DFT results

Compound  Symmetry  System  Theory  net spin moment [μB/atom]
Ni8CoFe3  P2/m  (010)-plane biaxial strain: -1.5%  DFT (LDA)  1.2
Ti3VO8  Cmmm  +2.4% biaxial strain in the (100) plane  DFT (PBEsol)  0.1